First-principles data

Formula & Symmetry & System & Functional & Remark & Result \\
\hline
monoclinic hafnium dioxide & P2₁/c & substitutional silicon impurity at the hafnium site adjacent to a substitutional silicon impurity at the hafnium site (Si(Hf)–Si(Hf)), charge +1, spin 1/2, about C1 symmetry, nucleus: Si with 5 O at 1.70 to 1.89 Å, part of the defect, 1.75 Å from the atom with the most spin & HSE06 & the isotropic part lacks core polarization & eigenvalue of A(²⁹Si) closest to zero 16.9 MHz; median-magnitude eigenvalue of A(²⁹Si) 18.6 MHz; ²⁹Si principal hyperfine coupling constant of largest magnitude 19.0 MHz \\
intermediate of the gas-phase reaction Hf(MeCp)2(CH3)2 + HOSiH2OSiH2OH → Hf(OSiH2OSiH2OH)(MeCp)2(CH3) + CH4 & - & singlet, whose only reacting bonds are the old H-O and the new H-C; path: direct proton transfer from the second OH; second reactant: a molecular model of a pair of neighbouring silanols; surface modeled: silica & r²SCAN-D4//ωB97X-D3(BJ) & not checked against measurements & ΔH_298 with respect to the isolated reactants -211.0 kJ/mol \\
gas-phase reaction MoCp2 + C6H5OH → MoH(OC6H5)Cp2 & - & second reactant: a molecular model of a phenolic hydroxyl; surface modeled: an oxidised carbon mask, or a resist & ωB97M-V//ωB97X-D3(BJ) & not checked against measurements & enthalpy of reaction at 298 K -100.1 kJ/mol; reaction Gibbs free energy (T = 100 °C, p = 1 bar) -25.1 kJ/mol; reaction Gibbs free energy (T = 200 °C, p = 1 bar) -4.7 kJ/mol; reaction Gibbs free energy (T = 300 °C, p = 1 bar) 15.6 kJ/mol; reaction Gibbs free energy (T = 400 °C, p = 1 bar) 35.7 kJ/mol \\
monoclinic ZrO2 & P21/c & interstitial N, net spin 1 μB at charge 0 and 0 μB at charge -1, in a metastable form at charge 0 & r2SCAN & one charge is never the lowest (negative U); such energies were too low in their lab check & photon energy of vertical emission on electron capture at charge 0, if radiative 0.98 eV; E_abs for electron photoemission to the conduction band from q = -1 (vertical) 3.69 eV \\
non-crystalline In-Zn oxide of metal composition In:Zn = 2:1 & - & O atom (neighbours In at 2.07 Å (which has 5 O), In at 2.13 Å (6 O), In at 2.17 Å (5 O), In at 2.25 Å (5 O)), no defects, quench #6, broadening = 1 eV, energy calibrated to expt. ZnO peak & r²SCAN with half a core hole & such values missed their lab check; a learned potential made the glass & leading-edge position of the O K-edge XAS at σ_abs = 0.25 Mb 531.46 eV; centre of gravity of the oxygen K-edge X-ray absorption spectrum over 528–548 eV 538.77 eV; oxygen K-edge absorption peak energy (1st of 4 peaks) 533.1 eV; hν at the 2nd of 4 O K-edge absorption maxima 537.7 eV; O K-edge absorption peak energy (3rd of 4 peaks) 540.4 eV; O K-edge XAS peak position (4th of 4 peaks) 543.9 eV \\
zinc-blende GaAs & F-43m & As on Ga's site next to Te on As's site, charge 0, spin 1/2, about C3v symmetry, nucleus: Ga with 4 As at 2.45 to 2.46 Å, 3.18 Å from the atom with the most spin, mean of 3 alike & DD-PBE0 on HSE06 geometries & - & atomic spin population (Voronoi partitioning) 0.012 electrons \\
InGaZnO₄ quenched into the amorphous state at 3 K ps⁻¹ & - & O atom (neighbours Ga at 1.79 Å (which has 4 O), Ga at 1.84 Å (4 O), In at 2.23 Å (6 O)), no defects, quench #5, broadening = 1 eV, energy calibrated to expt. ZnO peak & LAK with a full core hole on r²SCAN geometries & not checked against measurements; a learned potential made the glass & σ_peak (O K-edge absorption, 1st of 3 peaks) 0.81 Mb; peak absorption cross section at the oxygen K edge (2nd peak out of 3) 0.95 Mb; O K-edge NEXAFS cross section at the 3rd of 3 maxima 0.34 Mb \\
aqueous [Ni(NH₃)₄(H₂O)₂]³⁺ ion & - & six-coordinate octahedral, total spin 1/2 & B3LYP-D4/C-PCM with no outer waters & - & nickel–ammonia bond length 1.950 Å; Ni–O(water) bond distance 2.187 Å \\
HfSiO4 & I41/amd & vanadium (V, which isn't a vacancy) on Hf's site, in its lowest form at each charge & r2SCAN & the supercell may bias an open shell's anisotropy; not checked against measurements & formation energy sensitivity to equibiaxial tensile strain in the (001) plane for the defect with charge 0, ∂E_form/∂ε 122 meV/%; strain derivative of the defect formation energy under uniaxial tension along [100], charge state 0 58 meV/% \\
wurtzite aluminium nitride & P6₃mc & substitutional boron impurity at the aluminum site adjacent to a substitutional calcium impurity at the aluminum site (B(Al)–Ca(Al)), Q = +1, S = 1, ~C1 & HSE06 & - & spin population summed over all Al atoms 0.00 electrons; spin population summed over all B atoms 0.00 electrons; spin population summed over all Ca atoms 0.05 electrons; spin population summed over all N atoms 1.95 electrons \\
pristine Ir(111) & - & surface Ir atom (bonded to H and 9 Ir; 0.1 Å above the adsorbate-free surface's top heavy atom) beside intact adsorbed AlHMe2, surface coverage 0.98 nm⁻² & r²SCAN on r²SCAN+rVV10 geometries & at best metastable, as a reacted form is lower & Bader effective charge of iridium in the ground state 0.00 e; Bader charge on Ir in the core-hole state, including the charge of the hole -0.15 e \\
amorphous Ga-Zn oxide (Ga:Zn = 5:1) & - & Ga atom (bonded to 4 O; 1.56 Å from the defect) at an O vacancy (charge +2; the missing O was bonded to 3 Ga; nearest metals Ga at 1.6 Å, Ga at 2.2 Å, Ga at 2.6 Å, Ga at 3.3 Å and Ga at 3.4 Å) & LAK on r²SCAN geometries & such values missed their lab check; a learned potential made the glass; includes a lasting rearrangement of the glass & ⁷¹Ga quadrupole coupling constant (C_Q) 20.2 MHz \\
beta-Ga2O3 & C2/m & Ca on Ga's site next to Li on Ga's site, in its lowest form at each charge & HSE06 & the supercell may bias an open shell's anisotropy; not checked against measurements & formation energy sensitivity to equibiaxial tensile strain in the (001) plane for the defect with charge 0, ∂E_form/∂ε -293 meV/%; strain derivative of the defect formation energy under uniaxial tension along [100], charge state 0 -99 meV/% \\
gaseous TiCl3(OtBu) & - & name: (tert-butoxo)trichlorotitanium & binary-encounter-Bethe (BEB) theory on Hartree-Fock orbitals with an ωB97M-V threshold & not checked against measurements & Maxwellian electron-impact ionization rate coefficient at Te = 2 eV 2.8e-16 m³/s; Maxwellian electron-impact ionization rate coefficient at Te = 3 eV 3e-15 m³/s \\
reaction 3 MoBr4(g) + SiHCl3(g) + 11/2 H2(g) → Mo3Si(s) + 3/2 Br2(g) + 9 HBr(g) + 3 HCl(g) & - & - & r²SCAN+rVV10//rev-vdW-DF2 & this method missed its lab check, putting depositions too far uphill & electronic reaction energy ΔEr 6.24 eV; reaction Gibbs energy at 200 °C with all gaseous species at partial pressures of 1 bar 3.77 eV; reaction Gibbs energy at 300 °C with all gaseous species at partial pressures of 1 bar 3.28 eV; reaction Gibbs energy at 400 °C with all gaseous species at partial pressures of 1 bar 2.81 eV \\
isolated Cu atom on a WS₂ monolayer under 1.5% in-plane biaxial tensile strain & - & - & r²SCAN+rVV10 & - & d_min(adatom–S) at the lowest-energy adsorption site 2.26 Å; perpendicular height over the clean surface's highest atom, in the most favorable site 1.26 Å; Bader partial charge at the energetically preferred site 0.36 e; adatom local spin magnetic moment, magnitude, by Hirshfeld analysis at the energetically most favorable site 0.38 μB \\